ordered Sn0.5Ge0.5Te0.25Se1.75, 2D slab by r2SCAN -> mixing enthalpy ΔH_mix with respect to SnGeSe4 and SnGeTe4 in the same 2D structure 16.11 meV per atom
SnGeTeSe3, sheet by PET-OMat-S (machine-learned potential) -> mixing enthalpy ΔH_mix with respect to SnGeSe4 and SnGeTe4 in the same 2D structure 3.485 meV per atom
ordered Sn0.5Ge0.5Te1.25Se0.75, 2D slab by MACE-MPA-0 (machine-learned potential) -> mixing enthalpy ΔH_mix with respect to SnGeSe4 and SnGeTe4 in the same 2D structure 18.09 meV per atom
ordered Sn0.5Ge0.5TeSe, 2D slab by WC (remark: doubtful: it includes the strain energy of another functional's geometry) -> mixing enthalpy ΔH_mix with respect to SnGeSe4 and SnGeTe4 in the same 2D structure 32.23 meV per atom